Crystal	Case	Functional	Remark	ΔE relative to the polar Pca2_1 phase [meV per formula unit]
antipolar Pbca phase of ZrO2 with Y substituted on 18.8% of the cation sites and 4.69% of the O sites vacant for charge compensation	stress-free, one quasi-random Zr26Y6O61 cell	HSE06 on r2SCAN+rVV10 geometries	not checked against measurements; the polar phase is strongly distorted; a more distorted form of the stress-free polar phase is lower; the antipolar phase is strongly distorted; a more distorted form of the stress-free antipolar phase is lower	-7.4
monoclinic P21/c phase of ZrO2 with 3.12 cat.% Si and an uncompensated O-vacancy site fraction of 1.56%	stress-free, one quasi-random Zr31SiO63 cell	PBEsol	not checked against measurements	-32.6
dysprosium-doped tetragonal HfO2 (space group P42/nmc) with Dy on 12.5% of its cation sites and compensating vacancies on 3.12% of its O sites	stress-free, one quasi-random Hf28Dy4O62 cell	LDA	the same calculation in r2SCAN+rVV10 missed its lab check; the tetragonal cell is distorted, and is tetragonal only on average	-22.0
P21/c Hf0.5Zr0.5O2 with 6.25% of the cations replaced by Mg, charge-balanced by O vacancies at 3.12% site concentration	stress-free, one quasi-random Hf15Zr15Mg2O62 cell	r2SCAN	not checked against measurements	-54.9
tetragonal HfO2:Ti (P42/nmc, Ti at 18.8% of cations)	stress-free, one quasi-random Hf26Ti6O64 cell	HSE06 on r2SCAN+rVV10 geometries	the same calculation in r2SCAN+rVV10 missed its lab check; the tetragonal cell is distorted, and is tetragonal only on average	9.9
tetragonal (P42/nmc) Hf0.5Zr0.5O2 co-doped with Y on 12.5% and Ce on 6.25% of the cation sites, with compensating vacancies on 3.12% of the O sites	stress-free, one quasi-random Hf13Zr13Y4Ce2O62 cell	r2SCAN+rVV10	this method missed its lab check; the polar phase is strongly distorted; a more distorted form of the stress-free polar phase is lower; the tetragonal cell is distorted, and is tetragonal only on average; nearer to cubic than to tetragonal	-41.8
Pbcn-phase HfO2 with Ga substituting 18.8% of the cations, compensated by O vacancies at 4.69% of O sites	stress-free, one quasi-random Hf26Ga6O61 cell	r2SCAN+rVV10	not checked against measurements	26.9
monoclinic (P21/c) HfO2 with Co on 6.25% of the cation sites and compensating vacancies on 3.12% of the O sites	stress-free, one quasi-random Hf30Co2O62 cell	r2SCAN+rVV10	not checked against measurements	-50.4
non-polar orthorhombic (Pbcn) HfO2 with Ni on 3.12% of the cation sites and compensating vacancies on 1.56% of the O sites	stress-free, one quasi-random Hf31NiO63 cell	LDA	not checked against measurements	129.6
Ga,F-codoped t-ZrO2 (P42/nmc) with 6.25% Ga on the cation sublattice and 3.12% F on the anion sublattice	stress-free, one quasi-random Zr30Ga2O62F2 cell	PBEsol	the same calculation in r2SCAN+rVV10 missed its lab check	7.3
(Sc, F)-codoped Pbcn HfO2 with 6.25% of the cations replaced by Sc and 3.12% of the anions by F	stress-free, one quasi-random Hf30Sc2O62F2 cell	PBEsol	not checked against measurements	69.0
P21/c ZrO2 with 6.25% La on the cation sublattice, 1.56% compensating vacancies on the O sublattice and sequential dopant filling of adjacent (010) cation planes (indexed in the polar cell)	stress-free, Zr30La2O63 cell	HSE06 on r2SCAN+rVV10 geometries	not checked against measurements	-36.8
antipolar orthorhombic HfO2 (Pbca) with 6.25% of the cations replaced by Al and 3.12% of the anions by F	stress-free, one quasi-random Hf30Al2O62F2 cell	HSE06 on r2SCAN+rVV10 geometries	not checked against measurements	7.2
HfO2 in the antipolar Pbca structure, dual-substituted on the cation sublattice with 12.5% La and 12.5% Ta	stress-free, one quasi-random Hf24La4Ta4O64 cell	LDA	not checked against measurements; the polar phase is strongly distorted	-7.6
non-polar Pbcn phase of HfO2 with 3.12% of the cations replaced by Sc and 3.12% by Ta	stress-free, one quasi-random Hf30ScTaO64 cell	HSE06 on r2SCAN+rVV10 geometries	not checked against measurements	-11.0
dual cation-doped m-HfO2 (P21/c) with Y on 3.12% and Gd on 3.12% of cation sites and charge-compensating vacancies on 1.56% of O sites	stress-free, one quasi-random Hf30YGdO63 cell	LDA	not checked against measurements	-35.4
non-polar orthorhombic (Pbcn) HfO2 with La on 3.12% of the cation sites and Nb on 3.12% of the cation sites	stress-free, one quasi-random Hf30LaNbO64 cell	LDA	not checked against measurements	109.5
antipolar orthorhombic (Pbca) ZrO2 with Si on 6.25% of cation sites and uncompensated O vacancies on 3.12% of O sites	stress-free, one quasi-random Zr30Si2O62 cell	LDA	not checked against measurements	17.1
non-polar orthorhombic (Pbcn) HfO2 with Ca on 3.12% of the cation sites, compensating vacancies on 1.56% of the O sites and uncompensated vacancies on 1.56% of the O sites	stress-free, one quasi-random Hf31CaO62 cell	HSE06 on r2SCAN+rVV10 geometries	not checked against measurements	29.0
monoclinic (P21/c) HfO2 with Si on 12.5% of the cation sites, with the dopants filling adjacent cation planes in turn, normal to the polar phase's a axis	stress-free, Hf28Si4O64 cell	r2SCAN	not checked against measurements	-38.8
samarium-doped tetragonal Hf0.5Zr0.5O2 (space group P42/nmc) with Sm on 18.8% of its cation sites and compensating vacancies on 4.69% of its O sites	stress-free, one quasi-random Hf13Zr13Sm6O61 cell	PBEsol	the same calculation in r2SCAN+rVV10 missed its lab check; the polar phase is strongly distorted; a more distorted form of the stress-free polar phase is lower; the tetragonal cell is distorted, and is tetragonal only on average; nearer to cubic than to tetragonal	-84.9
vacancy-compensated antipolar Pbca-HfO2 (12.5 cation% Gd, 6.25 cation% Ge, 3.12% of O sites vacant)	stress-free, one quasi-random Hf26Gd4Ge2O62 cell	HSE06 on r2SCAN+rVV10 geometries	not checked against measurements; a more distorted form of the stress-free antipolar phase is lower	12.5
vacancy-compensated antipolar Pbca-Hf0.5Zr0.5O2 (6.25 cation% La, 3.12 cation% Si, 1.56% of O sites vacant)	stress-free, one quasi-random Zr15Hf14La2SiO63 cell	LDA	not checked against measurements	-6.2
P21/c ZrO2 with 6.25% of the cations replaced by Ca, charge-balanced by O vacancies at 3.12% site concentration	stress-free, one quasi-random Zr30Ca2O62 cell	r2SCAN+rVV10	not checked against measurements; the polar phase is strongly distorted	-18.5